Zr adatom on free-standing 1H-MoSe$_{2}$ monolayer with a MoSe_3 vacancy cut from the upper face, one Mo removed with three of its Se neighbours, adsorption site on approach from below / r2SCAN+rVV10 / Bader charge of Zr 1.57 e / Hirshfeld magnetic moment of Zr 0.00 μB / total magnetisation 0.0 μB / shortest Zr-Se distance 2.61 Å / shortest Zr-Mo distance 2.88 Å